First-principles data

We ran PBEsol on HSE06 geometries on Tc on In's site in bixbyite In2O3 (space group Ia-3) (charge +2, spin 1, on the In site with 6 O at a mean 2.19 Å, about C2 symmetry, nucleus: In with 6 O at 2.12 to 2.31 Å, 3.38 Å from the atom with the most spin, mean of 2 alike) and found that its quadrupole coupling eQVzz/h of ¹¹⁵In is 127 MHz and its net spin on the atom (in its Voronoi cell) is 0.014 electrons.